palladium adatom on the Si termination of MnP-type PdSi(001), bulk-terminated, minimum-surface-energy termination; DFT (r2SCAN) (remark: not checked against measurements; its lowest form is 2 × Si vacancy plus 2 × Si adatom plus Pd adatom; a lower path may exist; a lower form of the defect may exist; may depend on the cell's size; this ideal face wouldn't be stable in equilibrium); harmonic TST attempt frequency for the hop across [010] 27 THz; magnitude of the imaginary frequency at the saddle point, across [010] 1.7 THz
silicon vacancy on the (110)-oriented surface of C11b-structured MoSi2 with both Mo and Si in the terminating layer, without surface reconstruction; DFT (r2SCAN) (remark: not checked against measurements; this ideal face wouldn't be stable in equilibrium); Vineyard hopping prefactor ν, [-110] direction 4.1 THz; magnitude of the imaginary frequency at the saddle point, along [-110] 1.1 THz